Calculated properties

a shorted capacitor of polar (Pca21) Hf0.5Zr0.5O2 (001) on Ti-ended TiN(111) and under Ta(110), 8 cation planes thick, ordered alloy, rock-salt TiN and bcc Ta strained to fit the film, abrupt single-domain model, polarization counted from cubic fluorite, polarized away from the top interface; PBEsol on r2SCAN+rVV10 geometries (remark: the same calculation in HSE06 missed its lab check; the film became distorted at an interface); electron Schottky barrier height with polarization pointing away from the interface: 0.86 eV; EC − EF at the interface that the polarisation points towards: 0.32 eV; p-type SBH (polarization away from the interface): 3.15 eV; p-type SBH (polarization into the interface): 3.69 eV